DFT results

SCAN predicts that Ge2 Nb1 Ti1 (space group Cmmm, orthorhombic) has a density of electronic states g(E) within roughly 0.2 eV on either side of the Fermi level of 0.446 states/eV per atom and an average v_F of 4.678 10⁵ m/s. DFT-r2SCAN gives BaRu2As2 (space group I4/mmm) (at 20 GPa) a density of electronic states g(E) within roughly 0.2 eV on either side of the Fermi level of 0.330 states/eV per atom. DFT-PBEsol predicts that NaCl-type GaAs has a density of electronic states g(E) within roughly 0.2 eV on either side of the Fermi level of 0.547 states/eV per atom and an average v_F of 9.498 10⁵ m/s. DFT (LDA) gives S2 Se2 V1 W1 (space group P-6m2, hexagonal) (lattice fixed to that of WMoS2Se2) (remark: doubtful: the smearing may have much effect on the result) a density of electronic states g(E) within roughly 0.2 eV on either side of the Fermi level of 0.523 states/eV per atom and a highest spin moment of any atom of 0.000 μB.